Calculated properties

Task: estimate the r2SCAN result for tetragonal yttrium iron nickel telluride (Y<sub>10</sub>FeNiTe<sub>8</sub>) [P4/m, No. 83].
Answer: DOS near E<sub>F</sub> (about ±0.4 eV) 0.605 states/eV per atom

Q: What does LDA give for RuCo2Ni3Al6 [I4mm]?
A: The DOS near E<sub>F</sub> (about ±0.4 eV) is 0.528 states/eV per atom and the maximum local spin moment is 0.001 μB.

Task: estimate the vdW-DF-cx result for Au on the Ti site (AuTi) in tetragonal intermetallic Ti<sub>2</sub>Ag [I4/mmm, No. 139] (1 in 18).
Answer: DOS near E<sub>F</sub> (about ±0.4 eV) 0.859 states/eV per atom

Task: estimate the r²SCAN+SOC result for a neutral missing Pd atom (VPd) (site 1 of 5) in tetragonal intermetallic MgZr<sub>3</sub>Pd<sub>12</sub> [P4/mmm, No. 123] (32-atom cell).
Answer: DOS near E<sub>F</sub> (about ±0.4 eV) 0.277 states/eV per atom